With PBEsol on HSE06 geometries, we obtain for an O vacancy (charge 0; 4.5 Å into the orthorhombic Hf0.5Zr0.5O2 from the interface; nearest its centre are Zr at 2.0 Å, Hf at 2.1 Å and Zr at 2.2 Å) in a stack of o-Hf0.5Zr0.5O2(100)/a-SiO2 heterostructure (remark: atoms' shifts narrowly missed their lab check; one small model of the interface; the alloy is an ordered stand-in) an initial-state Zr 3d binding energy shift due to the defect, for a single atom 2.0 Å from the defect centre of 0.01 eV, an initial-state Hf 4f binding energy shift due to the defect, for a single atom 2.1 Å from the defect centre of -0.06 eV, an initial-state Zr 3d binding energy shift due to the defect, for a single atom 2.2 Å from the defect centre of -0.29 eV, an initial-state O 1s binding energy shift due to the defect, for a single atom 2.5 Å from the defect centre of 0.10 eV, an initial-state O 1s binding energy shift due to the defect, for a single atom 2.7 Å from the defect centre of 0.08 eV and a mean defect-induced chemical shift of the oxygen 1s binding energy (initial state, 2 atoms at 2.8 Å from the defect centre) of 0.10 eV.